Calculated properties

r²SCAN on HSE06 geometries predicts that Os on Ti's site in rutile TiO2 [P42/mnm] (charge +1, spin 3/2, about D2h symmetry, nucleus: Ti with 6 O at 1.91 to 2.01 Å, 3.6 Å from the atom with the most spin, mean of 4 alike) (remark: hardly checked against measurements for such a metal; in a test radical the isotropic part was over 25% off the all-electron value) has an isotropic hyperfine parameter a for ⁴⁷Ti of -0.33 MHz and a ⁴⁷Ti anisotropic hyperfine coupling b (A∥ = a + 2b) of -0.20 MHz.
PBEsol on HSE06 geometries gives titanium replacing zirconium (Ti_Zr) in monoclinic O2Zr [#14] (charge -1, spin 1/2, about C1 symmetry, nucleus: Ti with 7 O at 2.03 to 2.34 Å, part of the defect and with the most spin) (remark: transition-metal guests' couplings missed their lab check; much of the isotropic part may be the PAW potential's error; the orbital term is left out, and may be large) an isotropic hyperfine parameter a for ⁴⁷Ti of 31.4 MHz.